{"compound": "Sc2Zn3Si (scandium zinc silicide)", "space_group": "Pmc21", "system": "(011)-oriented surface", "method": "RPBE", "RPBE E_ads(N2, molecular) [eV]": -0.45}
{"compound": "ScCu2Si2 (scandium copper silicide)", "space_group": "I4/mmm", "system": "(103)-oriented surface", "method": "RPBE", "RPBE E_ads(N2, molecular) [eV]": -0.13}